DFT results

At the DFT (LDA) level, InAlPAs(112̄0) surface (R3m) (6.1 Å film) shows a CBM depth below vacuum of 5.06 eV.

According to DFT-PBEsol, a 2D sheet of alpha-PtO₂ (P6₃mc) (1 layer) has a CBM depth below vacuum of 5.42 eV.

At the SevenNet-l3i5 (machine-learned potential) level, LiAg₂Ga(110) surface (Fm3̄m) (9.0 Å film) shows a surface energy σ of 0.65 J m-2.

According to PBE0@PBE, M'-YTaO₄(010) surface (16.6 Å film) has a CBM depth below vacuum of 2.44 eV.

According to DFT (LDA), a (001) slab of RuCoSi₂ (about 9 Å thick, with Ni for the outermost Ru) has a DOS near E_F (about ±0.2 eV) of 0.684 states/eV per atom.

At the DFT-r2SCAN level, Pd5Au3 (I4/mmm) (remark: doubtful: it includes the strain energy of another functional's geometry) shows a mixing energy relative to Au and Pd in the Fm3̄m structure of -93.71 meV atom⁻¹.

At the PW91 level, Li substituting for C in a sheet of C (1 in 32) (remark: doubtful) shows a work function of 3.42 eV.

According to DFT-PBEsol, Ti₂ZrCN₂(112̄0) surface (P3m1) (4.6 Å film) has an average nearest-neighbour interatomic distance of 2.070 Å, a separation of the film's two opposite outermost atomic planes of 3.239 Å and a shortest interatomic distance d_min of 1.988 Å.

According to HSEsol, CaMgS₂(101̄0) surface (R3̄m) (5.6 Å film) has a CBM depth below vacuum of 2.31 eV.

At the HSE06@PBE level, Mg₂ZnO₃ (C2/m) shows a calculated energy gap of 4.46 eV.

According to PBE0, the neutral molybdenum vacancy (site 1 of 2) in W₂Mo₂S₇Te (P3m1) (36-atom cell) has a calculated maximum bandgap in the neighbourhood of the Fermi energy of 1.437 eV and a calculated electronic gap between occupied and empty levels of 1.437 eV.

According to PET-OMAD-S (machine-learned potential), Ti4W2NbMoSi8 (Amm2) has a formation energy from the elements of -0.43 eV/atom.